First-principles data

scalar-relativistic r²SCAN run on an isolated pair of neutral Si and Cu atoms, lowest electronic state found, relative to the separate atoms (remark: not checked against measurements) finished: interaction energy at a separation of 0.2 Å = 7745.2 eV, interaction energy at a separation of 0.25 Å = 4888.6 eV, interaction energy at a separation of 0.3 Å = 3191.4 eV, interaction energy at a separation of 0.35 Å = 2161.0 eV, interaction energy at a separation of 0.4 Å = 1502.8 eV, interaction energy at a separation of 0.45 Å = 1074.0 eV
scalar-relativistic ωB97M-V run on isolated neutral N–Ca atom pair, lowest-energy state found, with respect to the isolated atoms (remark: not checked against measurements) finished: interaction energy at a separation of 0.35 Å = 922.3 eV, interaction energy at a separation of 0.4 Å = 669.1 eV, interaction energy at a separation of 0.45 Å = 502.2 eV, interaction energy at a separation of 0.6 Å = 220.4 eV, interaction energy at a separation of 0.7 Å = 123.6 eV, interaction energy at a separation of 0.8 Å = 69.58 eV
scalar-relativistic r²SCAN run on isolated neutral Se–Y atom pair, lowest-energy state found, with respect to the isolated atoms (remark: not checked against measurements) finished: interaction energy at a separation of 0.7 Å = 645.8 eV, interaction energy at a separation of 0.8 Å = 396.2 eV, interaction energy at a separation of 0.9 Å = 255.7 eV, interaction energy at a separation of 1 Å = 168.9 eV, interaction energy at a separation of 1.1 Å = 111.9 eV, interaction energy at a separation of 1.2 Å = 74.33 eV
scalar-relativistic MP2 run on isolated neutral Cu–Re atom pair, lowest-energy state found, with respect to the isolated atoms (remark: not checked against measurements; lacks spin-orbit coupling, which matters here; less sure, as one determinant describes the pair poorly) finished: interaction energy at a separation of 1 Å = 152.1 eV, interaction energy at a separation of 1.1 Å = 93.48 eV, interaction energy at a separation of 1.2 Å = 57.85 eV, interaction energy at a separation of 1.5 Å = 14.73 eV
scalar-relativistic CCSD(T) run on isolated neutral Be–Cr atom pair, lowest-energy state found, with respect to the isolated atoms (remark: not checked against measurements) finished: interaction energy at a separation of 0.07 Å = 12038.4 eV, interaction energy at a separation of 0.1 Å = 7094.2 eV, interaction energy at a separation of 0.125 Å = 4986.9 eV, interaction energy at a separation of 0.15 Å = 3682.9 eV, interaction energy at a separation of 0.2 Å = 2178.6 eV, interaction energy at a separation of 0.25 Å = 1367.1 eV
scalar-relativistic CCSD(T) run on isolated neutral S–Ti atom pair, lowest-energy state found, with respect to the isolated atoms (remark: not checked against measurements) finished: interaction energy at a separation of 0.15 Å = 12027.5 eV, interaction energy at a separation of 0.2 Å = 6899.4 eV, interaction energy at a separation of 0.25 Å = 4417.5 eV, interaction energy at a separation of 0.3 Å = 2969.6 eV, interaction energy at a separation of 0.35 Å = 2024.1 eV, interaction energy at a separation of 0.4 Å = 1427.0 eV
scalar-relativistic Hartree-Fock run on an isolated pair of neutral C and Co atoms, lowest electronic state found, relative to the separate atoms (remark: not checked against measurements) finished: interaction energy at a separation of 0.1 Å = 11474.8 eV, interaction energy at a separation of 0.125 Å = 7990.2 eV, interaction energy at a separation of 0.15 Å = 5812.0 eV, interaction energy at a separation of 0.2 Å = 3315.5 eV, interaction energy at a separation of 0.25 Å = 2036.3 eV, interaction energy at a separation of 0.3 Å = 1332.8 eV
scalar-relativistic Hartree-Fock run on isolated neutral K–Os atom pair, lowest-energy state found, with respect to the isolated atoms (remark: not checked against measurements) finished: interaction energy at a separation of 0.7 Å = 635.3 eV, interaction energy at a separation of 0.8 Å = 381.0 eV, interaction energy at a separation of 0.9 Å = 233.6 eV
scalar-relativistic LDA run on an isolated pair of neutral Na and Nb atoms, lowest electronic state found, relative to the separate atoms (remark: not checked against measurements) finished: interaction energy at a separation of 0.5 Å = 917.4 eV, interaction energy at a separation of 0.6 Å = 507.2 eV, interaction energy at a separation of 0.7 Å = 292.9 eV, interaction energy at a separation of 0.8 Å = 180.6 eV, interaction energy at a separation of 0.9 Å = 118.1 eV, interaction energy at a separation of 1 Å = 79.87 eV
scalar-relativistic r²SCAN run on isolated neutral Te–Tl atom pair, lowest-energy state found, with respect to the isolated atoms (remark: not checked against measurements; lacks spin-orbit coupling, which matters here) finished: interaction energy at a separation of 2 Å = 2.693 eV, interaction energy at a separation of 2.2 Å = -0.649 eV, interaction energy at a separation of 2.4 Å = -1.999 eV
scalar-relativistic r²SCAN run on isolated neutral C–Mg atom pair, lowest-energy state found, with respect to the isolated atoms (remark: not checked against measurements) finished: interaction energy at a separation of 1.3 Å = 7.331 eV, interaction energy at a separation of 1.4 Å = 4.132 eV, interaction energy at a separation of 1.5 Å = 1.750 eV, interaction energy at a separation of 1.6 Å = 0.164 eV, interaction energy at a separation of 1.8 Å = -1.469 eV, interaction energy at a separation of 2 Å = -1.960 eV
scalar-relativistic r²SCAN run on isolated neutral Fe–Tl atom pair, lowest-energy state found, with respect to the isolated atoms (remark: not checked against measurements) finished: interaction energy at a separation of 0.35 Å = 7556.8 eV, interaction energy at a separation of 0.4 Å = 5146.2 eV, interaction energy at a separation of 0.45 Å = 3631.7 eV, interaction energy at a separation of 0.5 Å = 2628.6 eV, interaction energy at a separation of 0.6 Å = 1414.1 eV, interaction energy at a separation of 0.7 Å = 785.5 eV
scalar-relativistic ωB97M-V run on an isolated pair of neutral Ga and Ta atoms, lowest electronic state found, relative to the separate atoms (remark: not checked against measurements; lacks spin-orbit coupling, which matters here) finished: interaction energy at a separation of 1 Å = 168.8 eV, interaction energy at a separation of 1.1 Å = 106.8 eV, interaction energy at a separation of 1.2 Å = 68.47 eV, interaction energy at a separation of 1.3 Å = 44.41 eV, interaction energy at a separation of 1.4 Å = 28.84 eV, interaction energy at a separation of 1.5 Å = 18.75 eV
scalar-relativistic ωB97M-V run on isolated neutral C–O atom pair, lowest-energy state found, with respect to the isolated atoms (remark: not checked against measurements) finished: interaction energy at a separation of 0.25 Å = 744.7 eV, interaction energy at a separation of 0.3 Å = 508.0 eV, interaction energy at a separation of 0.35 Å = 366.3 eV, interaction energy at a separation of 0.4 Å = 269.2 eV, interaction energy at a separation of 0.45 Å = 194.2 eV, interaction energy at a separation of 0.5 Å = 136.9 eV
scalar-relativistic r²SCAN run on an isolated pair of neutral N and Cl atoms, lowest electronic state found, relative to the separate atoms (remark: not checked against measurements) finished: interaction energy at a separation of 0.8 Å = 68.40 eV, interaction energy at a separation of 0.9 Å = 36.54 eV, interaction energy at a separation of 1 Å = 18.29 eV, interaction energy at a separation of 1.1 Å = 8.012 eV, interaction energy at a separation of 1.2 Å = 2.337 eV, interaction energy at a separation of 1.3 Å = -0.706 eV
scalar-relativistic LDA run on isolated neutral Be–K atom pair, lowest-energy state found, with respect to the isolated atoms (remark: not checked against measurements) finished: interaction energy at a separation of 0.3 Å = 830.7 eV, interaction energy at a separation of 0.35 Å = 580.3 eV, interaction energy at a separation of 0.4 Å = 417.2 eV, interaction energy at a separation of 0.45 Å = 309.2 eV, interaction energy at a separation of 0.5 Å = 236.1 eV, interaction energy at a separation of 0.6 Å = 149.2 eV
scalar-relativistic PBE0 run on an isolated pair of neutral Kr and Hf atoms, lowest electronic state found, relative to the separate atoms (remark: not checked against measurements) finished: interaction energy at a separation of 0.35 Å = 8848.5 eV, interaction energy at a separation of 0.4 Å = 6034.6 eV, interaction energy at a separation of 0.45 Å = 4254.4 eV, interaction energy at a separation of 0.5 Å = 3059.4 eV, interaction energy at a separation of 0.6 Å = 1604.3 eV, interaction energy at a separation of 0.7 Å = 897.1 eV
scalar-relativistic PBE0 run on an isolated pair of neutral As and Xe atoms, lowest electronic state found, relative to the separate atoms (remark: not checked against measurements) finished: interaction energy at a separation of 3.5 Å = 0.080 eV, interaction energy at a separation of 3.75 Å = 0.029 eV
scalar-relativistic LDA run on isolated neutral Ga–Se atom pair, lowest-energy state found, with respect to the isolated atoms (remark: not checked against measurements) finished: interaction energy at a separation of 0.6 Å = 928.7 eV, interaction energy at a separation of 0.7 Å = 537.6 eV, interaction energy at a separation of 0.8 Å = 301.0 eV, interaction energy at a separation of 0.9 Å = 175.1 eV, interaction energy at a separation of 1 Å = 105.8 eV, interaction energy at a separation of 1.1 Å = 65.33 eV
scalar-relativistic CCSD(T) run on isolated neutral K–I atom pair, lowest-energy state found, with respect to the isolated atoms (remark: not checked against measurements) finished: interaction energy at a separation of 2.6 Å = -2.724 eV
scalar-relativistic ωB97M-V run on an isolated pair of neutral Si and Ru atoms, lowest electronic state found, relative to the separate atoms (remark: not checked against measurements) finished: interaction energy at a separation of 0.2 Å = 11116.0 eV, interaction energy at a separation of 0.25 Å = 6808.1 eV, interaction energy at a separation of 0.3 Å = 4464.3 eV, interaction energy at a separation of 0.35 Å = 3103.4 eV, interaction energy at a separation of 0.4 Å = 2220.3 eV, interaction energy at a separation of 0.45 Å = 1588.8 eV
scalar-relativistic r²SCAN run on isolated neutral Sc–Zr atom pair, lowest-energy state found, with respect to the isolated atoms (remark: not checked against measurements; r2SCAN's free Zr atom has a configuration that isn't the lowest in CCSD(T)) finished: interaction energy at a separation of 0.9 Å = 193.4 eV, interaction energy at a separation of 1 Å = 122.9 eV, interaction energy at a separation of 1.1 Å = 78.41 eV, interaction energy at a separation of 1.2 Å = 50.35 eV, interaction energy at a separation of 1.3 Å = 32.00 eV, interaction energy at a separation of 1.4 Å = 19.88 eV
scalar-relativistic PBE0 run on isolated neutral Ne–Ir atom pair, lowest-energy state found, with respect to the isolated atoms (remark: not checked against measurements) finished: interaction energy at a separation of 0.6 Å = 618.5 eV, interaction energy at a separation of 0.7 Å = 353.9 eV, interaction energy at a separation of 0.8 Å = 213.5 eV
scalar-relativistic CCSD(T) run on isolated neutral Ni–Rb atom pair, lowest-energy state found, with respect to the isolated atoms (remark: not checked against measurements; less sure, as one determinant describes the pair poorly) finished: interaction energy at a separation of 1.8 Å = 2.204 eV, interaction energy at a separation of 2 Å = 0.761 eV